DFT results

1. TiBeSi (No. 194), (202̄3) facet: r²SCAN surface energy per unit area 2.14 J/m2
2. Ta₄Mo₂Re₂O₂₃ (No. 155): HSE06 calculated band gap E_g 2.85 eV
3. BaYZr₃Os₂SnS (No. 129): r²SCAN atomic volume 24.2 Å³/atom
4. Fe₃CuAl₄ (No. 123): r²SCAN incompressibility 128 GPa